ordered Hf0.5Zr0.5O2 (Cmmm), +3% strain along [001], no Poisson relaxation
functional: PBE
strain energy Es: 14.98 meV atom⁻¹
tension-positive uniaxial stress: 12.43 GPa

ordered Si0.5Ge0.5 (Pmna), (001) in-plane biaxial strain of -2%
functional: PET-MAD-S 1.6 (machine-learned potential)
strain energy Es: 7.195 meV atom⁻¹
average of the two in-plane principal stresses (tension taken as positive): -2.791 GPa

Au2In3Sb (R3m), -2.25% biaxial strain in the (0001) plane, other dimensions held
functional: PBE
remark: doubtful
strain energy Es: 10.84 meV atom⁻¹

Ge5Sn (C2/m), (001) plane strained biaxially by +1%, remaining dimensions unchanged
functional: PBE
strain energy Es: 1.850 meV atom⁻¹
average of the two in-plane principal stresses (tension taken as positive): 1.240 GPa